{"formula": "orthorhombic AlCu3", "sg": "Pmmn", "case": "Ge-on-Cu substitution (site 1 of 2), 1 in 24", "xc": "MGGAC", "D(E) averaged from about 0.4 eV below to about 0.4 eV above E_F [states/eV per atom]": 0.276}
{"formula": "monoclinic CaGaIr2Y", "sg": "C2", "case": "neutral Ca-on-Y antisite defect, 35-atom cell", "xc": "DFT-r2SCAN", "largest atomic shift in the host crystal [Å]": 0.080}
{"formula": "tetragonal GeNi3Pd3Si5", "sg": "P4mm", "case": "neutral O interstitial, 48-atom cell", "xc": "DFT-r2SCAN", "D(E) averaged from about 0.4 eV below to about 0.4 eV above E_F [states/eV per atom]": 0.292}
{"formula": "tetragonal Mo5Nb2V", "sg": "I4/mmm", "xc": "DFT-r2SCAN", "D(E) averaged from about 0.4 eV below to about 0.4 eV above E_F [states/eV per atom]": 0.585}
{"formula": "AgInBi", "sg": "Immm", "case": "(100) surface, 4.2 Å film", "xc": "DFT-PBEsol", "surface formation energy [J/m^2]": 0.62}
{"formula": "tetragonal Au6CuPd", "sg": "P4/mmm", "case": "neutral O interstitial, 32-atom cell", "xc": "vdW-DF3-opt1", "D(E) averaged from about 0.4 eV below to about 0.4 eV above E_F [states/eV per atom]": 0.327}
{"formula": "monoclinic KLiTe2Zn(1 0 0)", "sg": "C2/m", "case": "12.0 Å film", "xc": "TASK", "ionization potential (IP) [eV]": 4.25}
{"formula": "Hf3BSe3", "sg": "P21/m", "case": "neutral B-on-Se antisite (5-fold site), 28-atom cell, from the pure elements", "xc": "DFT-PBEsol", "defect formation enthalpy ΔH_f [eV]": 4.19}
{"formula": "orthorhombic ordered ZnSe0.4Te0.6(1 0 0)", "sg": "Imm2", "case": "6.3 Å film", "xc": "HSE12+SOC", "EA [eV]": 3.22}
{"formula": "Mg2SSe", "sg": "I-42d", "case": "(110) surface, 8.2 Å film", "xc": "HISS", "calculated direct band gap [eV]": 4.458}
{"formula": "TaPt2SSe5", "sg": "Cm", "case": "neutral Ta vacancy, 36-atom cell, from the pure elements", "xc": "SevenNet-0 (machine-learned potential)", "remark": "doubtful: it includes the strain energy of another functional's geometry", "defect formation enthalpy ΔH_f [eV]": 3.24}
{"formula": "L12 TaCo3", "sg": "Pm-3m", "case": "Li substituting for Co, 1 in 24", "xc": "DFT-PBEsol", "D(E) averaged from about 0.4 eV below to about 0.4 eV above E_F [states/eV per atom]": 1.085}